{"compound": "CH3OH* decomposition to CH3O* + H* over Ir(211) in the presence of coadsorbed ethylcyclopentadienyl (EtCp) at 1.6 nm⁻²", "system": "1.82 nm² of surface per periodic cell", "method": "rev-vdW-DF2", "remark": "this method missed its lab check on clean surfaces' barriers; the clean surface's cell may differ in width", "coverage-induced shift of the transition-state energy from its clean-surface value, both relative to the gas phase [eV]": -0.01}
{"compound": "FE Hf0.5Zr0.5O2(001) (Pca2_1) between Si-terminated CoSi2(001) plates with no voltage across them", "system": "8 cation planes thick, ordered alloy, fluorite-type CoSi2 strained to fit the film, abrupt single-domain model, polarization counted from cubic fluorite, with 1 O added for each outermost cation at its top interface, polarized toward the top interface", "method": "LDA on r2SCAN+rVV10 geometries", "remark": "the same calculation in HSE06 missed its lab check; the electrode is strained by up to 5.1%; an electrode reconstructed", "n-type SBH (polarization away from the interface) [eV]": 1.15, "electron injection barrier at the electrode to which the polarization points [eV]": 0.89, "EF − EV at the interface that the polarisation points away from [eV]": 2.82, "hole Schottky barrier height with polarization pointing toward the interface [eV]": 3.08}